Computed values

La5IrGa2 in Pbam, (100) surface, 15.8 Å film by hybrid DFT (HSE06) -> workfunction 2.43 eV
KFeAs in No. 129, Co replacing Fe (CoFe), site fraction 1/8 by DFT (PBEsol) -> D(E) averaged from about 0.4 eV below to about 0.4 eV above E$_F$ 0.839 states/eV per atom
rhombohedral MoS$_2$, Rh replacing Mo (RhMo), site fraction 1/16 by MS1 (remark: doubtful: it includes the strain energy of another functional's geometry) -> ΔE$_{sub}$ 4.02 eV
Co$_2$Al$_3$ in No. 166 by MS-B86bl -> net magnetic moment μ 0.32 Bohr magnetons per atom
RuIr$_3$ in No. 194, Cr replacing Ru (CrRu), site fraction 1/6 by DFT (r2SCAN) -> cell length a 5.444 Å, unit cell dimension c 4.350 Å, average bond length at the dopant site (12 nearest neighbors) 2.678 Å, relative change in volume per atom -0.655 %
TaW$_2$Mo in No. 99 by DFT (PBEsol) -> D(E) averaged from about 0.4 eV below to about 0.4 eV above E$_F$ 0.439 states/eV per atom
CrCo5Ga4 in P4/mmm, (110) surface, 8.0 Å film by optPBE-vdW -> workfunction 4.93 eV
Co2Pt2Rh3 in Cm by DFT (r2SCAN) -> calculated energy gap 0.00 eV
Mg2Ni3In in P63/mmc by hybrid DFT (HSE06) -> D(E) averaged from about 0.4 eV below to about 0.4 eV above E$_F$ 0.415 states/eV per atom
ordered In$_{0.375}$Ga$_{0.625}$N in No. 6, neutral N vacancy (VN) (site 6 of 8), supercell size: 32 atoms, reference: pure elements by DFT (PBEsol) -> E$_{form}$ 2.32 eV
ordered Cs$_{0.2}$Rb$_{0.8}$I in No. 71, (100) surface plane, film thickness 7.8 Å by hybrid DFT (HSE06) -> valence band maximum below the vacuum level 5.70 eV
Cu$_2$HfSe$_2$Te in No. 12, (110) surface plane, film thickness 11.5 Å by PET-OMat-S (machine-learned potential) -> surface energy per unit area 0.46 J m-2